DFT results

With r²SCAN+U, we obtain for cubic NiInF3 [Pm-3m] a calculated least direct gap of 2.28 eV. Calculations on monoclinic TlOs(SO4)2 [C2/m] with r2SCAN yield a calculated least direct gap of 0.84 eV. Calculations on CaPdF4 [I4/mcm] with HSE06 yield a calculated least direct gap of 3.43 eV. With r2SCAN, we obtain for orthorhombic Cs2Pd3Se4 [Fmmm] a calculated least direct gap of 1.38 eV. With r2SCAN, we obtain for rhombohedral La2GeI2 [R-3m] a calculated least direct gap of 0.66 eV. Calculations on orthorhombic KBiTiS4 [Pmma] with r²SCAN+rVV10 yield a calculated least direct gap of 0.55 eV. With r²SCANh, we obtain for Ba2GaNbO6 [P63/mmc] a calculated least direct gap of 3.26 eV, a density of 6.61 g/cm³ and an energy above competing phases of 20 meV/atom. With r²SCAN+U, we obtain for rhombohedral Fe2Cr2O3F6 [R-3c] a calculated least direct gap of 2.46 eV. With HSE06, we obtain for tetragonal Ba3SrCa2Mo2O12 [P-4m2] a calculated least direct gap of 3.44 eV. With r²SCAN+rVV10, we obtain for SrCrSiS4 [I-4] a calculated least direct gap of 1.36 eV. Calculations on monoclinic HgAu2S2 [P2_1] with HSE06 yield a calculated least direct gap of 1.94 eV. With r²SCAN+rVV10, we obtain for SnBrCl [R-3] a calculated least direct gap of 3.50 eV.